Calculations on the reaction NH2* + H* → NH3(g) (recombinative desorption) at two neighbouring top atoms (Ga-NH2 and Ga-H) on (0001)-oriented GaN with +3.0% in-plane lattice strain and an otherwise H-covered surface (H adatoms at 0.75 per surface atom, 1.11 nm² cell) with r2SCAN+rVV10 yield a d(N–H) at the TS (bond formed) of 1.45 Å, a d(Ga–H) at the TS (bond cleaved) of 1.80 Å, a d(Ga–N) at the TS (bond cleaved) of 1.93 Å and a lower bound on ν_imag at the transition state of 1183 cm⁻¹.
With r2SCAN+rVV10, we obtain for the reaction O-AlEt2* + NH2 → O-AlEt(CH2CH2)* + NH3 (hydrogen abstraction by a radical; following O-H* + AlEt3 → O-AlEt2* + C2H6; the grafted Al is bonded to one O and one OH of the surface) on α-cristobalite SiO2(101) surface with 4.9 single silanol groups/nm² (computational cell spanning 1.63 nm^2) a TS bond length of the new N-H bond of 1.54 Å, a TS bond length of the scissile C-H bond of 1.20 Å and a lower bound on the magnitude of the TS imaginary frequency of 381 cm⁻¹.